Task: estimate the RPBE result for Mo self-diffusion along the coincidence interface of Mo(110) with Ti(0001) (15:14 surface unit cells, twist angle 0.4°, in-plane strain in Ti of 1.4% and -0.6%) (remark: the same calculation in r2SCAN missed its lab check; an idealized interface; metastable, as the host can rebuild around the defect).
Answer: energy required to form a Mo vacancy 2.44 eV